| formula | method | result |
|---|---|---|
| cyclo[CCH$_{2}$CH$_{2}$CHCHCH$_{2}$CH$_{2}$CH](ads) + O(ads) → cyclo[CCCH$_{2}$CH$_{2}$CHCHCH$_{2}$CH$_{2}$](ads) + OH(ads) on Ru(0001) | rev-vdW-DF2 | d(C–H) at the transition state for the bond being cleaved 1.45 Å; d(H–O) at the transition state for the incipient bond 1.27 Å; magnitude of the TS imaginary frequency with the slab atoms held fixed 1464 1/cm; q$_{Bader}$(ads) at the TS -1.35 e; ZPE correction to the forward barrier -0.11 eV |
| surface reaction CH$_{2}$OH_ads → CHOH_ads + H_ads on NiSi(010) terminated by both Ni and Si atoms (axis convention b < a < c) | rev-vdW-DF2 | d(C–H) at the transition state for the bond being cleaved 1.80 Å; magnitude of the TS imaginary frequency with the slab atoms held fixed 669 1/cm; q$_{Bader}$(ads) at the TS -0.94 e; ZPE correction to the forward barrier -0.16 eV |